SnSrO2 (P21/m)
functional: GGA-PBE
calculated lowest direct bandgap: 1.930 eV